DFT results

Crystal & Symmetry & Theory & Result \\
\hline
monoclinic niobium oxide dichloride & C2/m & r²SCAN+rVV10 & m$_{e}$* along b 0.42 m0; effective mass of electrons at an angle of 7° to the normal of the ab plane 1.5 m0; electron effective mass m$_{e}$* at 7° from a 6.0 m0 \\
tetragonal strontium phosphide & I-42d & r²SCAN+rVV10 & electron mass m* in the basal (ab) plane 0.42 m0; m$_{e}$*[001] 0.25 m0 \\
triclinic Ag$_{3}$F$_{8}$Na$_{2}$ & P-1 & r²SCAN & effective electron mass along a direction 19° from [010] 4.6 m0; effective electron mass at 18° to the [11−1] direction 13 m0 \\
hexagonal BaNaSb & P-62m & r²SCAN+rVV10 & electron mass m* in the basal (ab) plane 0.85 m0; m$_{e}$*[001] 0.17 m0 \\